DFT results

[r²SCAN+rVV10 and r²SCAN] C₁₀H₁₀LiNO₃ (C2, monoclinic): Fröhlich α (holes) = 3.34, binding energy E_pol of a hole polaron = 183 meV, effective LO phonon energy ħω_LO = 53 meV
[DFT (r2SCAN)] K₂UGeO₆ (P4₂/m, tetragonal): Fröhlich α (holes) = 10.3, effective LO phonon energy ħω_LO = 35 meV
[DFT (r2SCAN)] Ba₄ZrO₆ (R3̄c, rhombohedral): Fröhlich α (holes) = 3.93, binding energy E_pol of a hole polaron = 227 meV, polaron mass for holes = 3.9 mₑ, effective LO phonon energy ħω_LO = 55 meV
[DFT (r2SCAN)] Ba₃Nb₂O₂(PO₄)₄ (P1̄, triclinic): Fröhlich α (holes) = 7.42, effective LO phonon energy ħω_LO = 52 meV
[DFT (r2SCAN)] Zr2Pd2InBi (I-42d): Fröhlich α (holes) = 0.190, binding energy E_pol of a hole polaron = 4.7 meV, polaron mass for holes = 0.98 mₑ, effective LO phonon energy ħω_LO = 25 meV
[DFT (r2SCAN)] AlVMoO₇ (Pnma, orthorhombic): Fröhlich α (holes) = 5.33, binding energy E_pol of a hole polaron = 440 meV, effective LO phonon energy ħω_LO = 76 meV
[r²SCAN+rVV10 and r²SCAN] BaAg₂GeSe₂S₂ (C2, monoclinic): Fröhlich α (holes) = 1.19, binding energy E_pol of a hole polaron = 24 meV, polaron mass for holes = 0.51 mₑ, effective LO phonon energy ħω_LO = 20 meV
[r²SCAN+rVV10 and r²SCAN] ScSbSe₃ (R3m, rhombohedral): Fröhlich α (holes) = 1.18, binding energy E_pol of a hole polaron = 27 meV, polaron mass for holes = 0.83 mₑ, effective LO phonon energy ħω_LO = 22 meV
[r²SCAN+rVV10 and r²SCAN] KBa4Bi3O (I4/mcm): Fröhlich α (holes) = 3.11, binding energy E_pol of a hole polaron = 56 meV, polaron mass for holes = 5.3 mₑ, effective LO phonon energy ħω_LO = 17 meV
[DFT (r2SCAN)] raspite (lead tungsten oxide): Fröhlich α (holes) = 3.11, binding energy E_pol of a hole polaron = 151 meV, polaron mass for holes = 2.0 mₑ, effective LO phonon energy ħω_LO = 46 meV
[r²SCAN+rVV10 and r²SCAN] ottemannite ditin trisulfide: Fröhlich α (holes) = 1.37, binding energy E_pol of a hole polaron = 37 meV, polaron mass for holes = 0.98 mₑ, effective LO phonon energy ħω_LO = 27 meV
[DFT (r2SCAN)] Ho(SeO3)Cl (Pnma): Fröhlich α (holes) = 7.06, effective LO phonon energy ħω_LO = 44 meV